DFT results

compound	space group	case	theory	remark	formation energy [eV]
monoclinic MgC2O4	P21/c	neutral O monovacancy (2-fold site), 28 atoms per supercell, pure elements as reference	r²SCAN	-	5.04
trigonal GaAl7P8	P3m1	neutral Al on the Ga site, 64 atoms per supercell, pure elements as reference	WC	doubtful: it includes the strain energy of another functional's geometry	-0.46
tetragonal Pt6CuIn	P4/mmm	neutral Pt monovacancy (next to 4 Cu and 8 Pt), 32 atoms per supercell, pure elements as reference	LDA	doubtful: it includes the strain energy of another functional's geometry	2.35
tetragonal Ag5ZnIn	P4/mmm	neutral In self-interstitial, 28 atoms per supercell, pure elements as reference	r2SCAN+SOC	doubtful: it includes the strain energy of another functional's geometry	-0.67
monoclinic LaY5As6	C2/m	neutral La on the Y site (site 3 of 3), 36 atoms per supercell, pure elements as reference	HSE	doubtful: it includes the strain energy of another functional's geometry	0.16
rhombohedral TiMo2Si2C5	R3m	neutral Ti monovacancy, 40 atoms per supercell, pure elements as reference	rev-vdW-DF2	doubtful: it includes the strain energy of another functional's geometry	5.16
orthorhombic Hg3ZnS2Se2	Cmm2	neutral Hg on the Zn site, 32 atoms per supercell, pure elements as reference	LDA	doubtful: it includes the strain energy of another functional's geometry	0.89
La2Pt4Ga3Al	P-4m2	neutral Pt-on-La antisite, 30-atom cell, from the pure elements	r²SCAN	-	3.40